Simulation summary

PBEsol ΔSCF on r²SCAN+rVV10 geometries run on bare monoclinic HfO2(-111), surface Hf atom (bonded to 6 O, and to N of the adsorbate; 1.3 Å below the adsorbate-free surface's top heavy atom; one of 3 alike) beside the adsorbed product of the step ZrCp(NMe2)3 → Zr(C5H5)(NMe2)2* + NMe2*, coverage 0.76 per nm² (remark: its lab check passed, but had no case like this; the product may have lower forms; less sure for a transition metal in a compound) finished: Hf 4f7/2 relative binding energy (substrate line set to zero) = -0.04 eV